Calculated properties

Ni replacing Ti at the Si-terminated 3C-SiC(111)/C54 TiSi2(001) coincidence interface (a single solute atom per 0.59 nm², 3:7 in-plane cell ratio, misoriented by 10.7°, SiC strained 1.6%/1%, shortest axis taken as a and longest as c) was studied in RPBE (remark: not checked against measurements; an idealized interface, with no sites tried inside the SiC), where its segregation energy from a substitutional site in bulk TiSi2 (negative if bound) (most stable site) equals -1.46 eV.
Within RPBE on r2SCAN+rVV10 geometries, a shorted thin-film capacitor of wurtzite-structured Al0.67Sc0.33N(0001) with Ti-terminated TiN(111) as top and bottom electrodes (film 8 cation planes thick, ordered alloy, zigzag chains of the rarer cation, NaCl-structure TiN coherently strained to the film, abrupt single-domain model, Ru-substituted first metal plane of the top electrode, P away from the top interface) (remark: the same calculation in HSE06 missed its lab check; the electrode is strained by up to 5.6%; an electrode reconstructed) is found to have an electron barrier (interface that the polarization points away from) of 1.51 eV, an electron barrier (interface that the polarization points toward) of 1.48 eV, a hole barrier (interface that the polarization points away from) of 1.47 eV and a hole barrier (interface that the polarization points toward) of 1.50 eV.